With HSE06, we obtain for In on Hf's site next to N on O's site in monoclinic HfO2 in P21/c (charge +3, spin 1/2, on the O site with 3 Hf at a mean 2.08 Å, about C1 symmetry, nucleus: Hf with 6 O at 2.06 to 2.16 Å and 1 N at 2.43 Å, 2.43 Å from the atom with the most spin) (remark: the isotropic part lacks core polarization) an isotropic ¹⁷⁷Hf hyperfine coupling a of -8.49 MHz and an axial ¹⁷⁷Hf hyperfine coupling b (A∥ = a + 2b) of -0.78 MHz.